Simulation summary

MoWGe₂Si₂ (C2/m) (+0.75% equibiaxial strain in (010)) was studied in PET-OMAD-S (machine-learned potential), where its volume equals 14.2 Å³/atom.
Within DFT-PBEsol, ZnCoPb₂S₄ (P4/mmm) (remark: doubtful) is found to have a magnetic moment of 0.20 μB/atom.
In₃P₂Sb (I-4m2) was studied in MACE-MPA-0 (machine-learned potential), where its volume equals 29.6 Å³/atom.
Cu2WS2Se2 (Fmm2) (at 4 GPa) was studied in GW (G0W0@PBEsol), where its calculated band gap equals 1.10 eV.
Sn₂Sb₂O₅ (P-3m1) was studied in rev-vdW-DF2, where its volume equals 16.1 Å³/atom.
MoW₂NbS₈ (P3m1) was studied in DFT-PBE, where its calculated band gap equals 0.00 eV.
Within DFT-PBEsol, In6P3As2Sb (P-4m2) (remark: doubtful) is found to have an elastic constant C44 of 34.81 GPa, a Poisson's ratio (Hill average) of 0.312, a Vickers hardness (empirical estimate) of 3.771 GPa, a longitudinal speed of sound in a polycrystal of 4.169 km/s, a transverse speed of sound in a polycrystal of 2.181 km/s and an elastic Debye temperature of 239.9 K.
When RuSe2 (Pa-3) is measured, the optical gap is 1.0 eV (pyrite, polycrystal). Within HSEsol, RuSe₂ (Pa-3) is found to have a calculated band gap of 1.08 eV.
Within DFT-PBE, Ga₂InScO₆ (R3) (+1.6% equibiaxial strain in (0001)) is found to have a lattice constant a of 5.361 Å, a lattice constant c of 13.92 Å, a density of 5.681 g/cm³, a mean distance to the nearest neighbour of 2.046 Å, a shortest distance from In to its first shell of neighbours of 2.131 Å and a longest distance from In to its first shell of neighbours of 2.324 Å.
Within DFT-PBEsol, AlScMgO₄ (R3m) is found to have a volume of 10.8 Å³/atom.
Within DFT-PBEsol, PtPdSi (Pm) (+2.25% biaxial strain in the (001) plane) is found to have a lattice constant a of 6.531 Å, a lattice constant b of 3.599 Å, a lattice constant c of 6.373 Å, a density of 12.76 g/cm³, a mean distance to the nearest neighbour of 2.424 Å and a shortest distance from Pt to its first shell of neighbours of 2.358 Å.
Within DFT-PBEsol, B₂NP (R3m) (+1.6% biaxial (11-20) strain at constant perpendicular cell length) is found to have a mean distance to the nearest neighbour of 1.697 Å, a shortest distance from P to its first shell of neighbours of 1.860 Å and a longest distance from P to its first shell of neighbours of 1.994 Å.
As measured, unstrained H4NF (hexagonal, P63mc) has a density of 1.009 g/cm³. As measured, unstrained H4NF (wurtzite (B4), P63mc) has a = 4.441, c = 7.173 Å. Within DFT (LDA), H4NF (P63mc) (-0.5% biaxial strain in the (0001) plane) is found to have a lattice constant a of 4.320 Å, a lattice constant c of 7.085 Å, a density of 1.074 g/cm³, a mean distance to the nearest neighbour of 1.147 Å, a shortest distance from H to its first shell of neighbours of 1.059 Å and a longest distance from H to its first shell of neighbours of 1.059 Å.
B3NP2 (Imm2) (+3% biaxial strain in the (100) plane) was studied in DFT-PBEsol (remark: doubtful), where its electron effective mass equals 0.36 m_e.
Within GFN1-xTB (tight binding), Ga5P2As3 (I-4m2) (+0.5% uniaxial strain along [100]) is found to have an energy relative to the unstrained cell of 0.154 meV/atom and a uniaxial stress, positive in tension of 0.433 GPa.
AlBi₃O₆ (R3) (+1.5% equibiaxial strain in (0001)) was studied in PET-OMAD-S+D3(BJ) (machine-learned potential), where its volume equals 13.6 Å³/atom.
Sn₂GeSeTe₂ (P3m1) (-0.5% equibiaxial strain in (0001)) was studied in GLLB-SC, where its calculated smallest direct gap equals 0.369 eV.
Within PET-OMat-S (machine-learned potential), Mg₃Cd₃S₅Se (Cm) is found to have a volume of 25.2 Å³/atom.
Ge₂SbAlTe₅ (P3m1) (at 1.5 GPa) was studied in DFT (LDA), where its volume equals 26.0 Å³/atom.
Ba₃O₂S (I4/mmm) was studied in DFT-PBEsol, where its lowest optical phonon at the zone centre (negative if imaginary) equals -109.2 cm⁻¹.
Within MACE-MPA-0 (machine-learned potential), Ti3AlC (Pm-3m) is found to have a volume of 14.3 Å³/atom.
WMo3Se8 (Pm) was studied in DFT (LDA), where its volume equals 20.0 Å³/atom.
MnCo₂Fe₃ (P-3m1) (+2% equibiaxial strain in (10-10)) was studied in AM05, where its density of states within about 0.2 eV of the Fermi level equals 1.011 states/eV per atom, its spin polarisation near the Fermi level equals 28.50 % and its largest spin moment on one atom equals 2.601 μB.
Within rev-vdW-DF2, AlB₅N₆ (Amm2) (at 4 GPa) is found to have a lattice constant a of 6.126 Å, a lattice constant b of 2.583 Å, a lattice constant c of 13.73 Å, a density of 2.523 g/cm³, a mean distance to the nearest neighbour of 1.472 Å and a shortest distance from Al to its first shell of neighbours of 1.668 Å.